Simulation summary

r2SCAN with HSE06 band edges gives interstitial H in Mg2Ti3O8 [P63mc] (in the growth that favours it most) (remark: further charges may be stable) a defect formation energy of the +1 charge state for EF at the valence band edge of -2.98 eV, a defect formation energy of the 0 charge state for EF at the valence band edge of 0.73 eV and a defect formation energy of the -1 charge state for EF at the valence band edge of 5.84 eV.